Calculated properties

Within r²SCAN+rVV10, the etch step (*N)2(*NH)Si(SH) + H2O(g) → (*N)2Si(OH)(SH)···*NH2 (H2O adding across the Si-N back bond (to *NH)) on (0001) surface of β-Si3N4 terminated by NH2 (6.0 nm⁻²) and NH (6.0 nm⁻²) (1.50 nm² cell) (remark: charges from the smooth valence density) is found to have a Bader charge of the reacting Si atom at the transition state of 3.00 e, a Bader charge of the reacting N atom at the transition state of -1.94 e, a Bader charge of the reacting O atom at the transition state of -1.43 e and a Bader charge of the reacting H atom at the transition state of 0.58 e.
The etch step (*O)3SiH + HCl(g) → (*O)2SiHCl + *OH (HCl breaking the Si-O back bond) on α-cristobalite SiO2(101) with 4.9 Si-H per nm² (1.63 nm² cell) was studied in r²SCAN+rVV10 (remark: charges from the smooth valence density), where its Bader charge of the reacting Si atom at the transition state equals 3.02 e, its Bader charge of the reacting O atom at the transition state equals -1.56 e, its Bader charge of the reacting Cl atom at the transition state equals -0.74 e and its Bader charge of the reacting H atom at the transition state equals 0.70 e.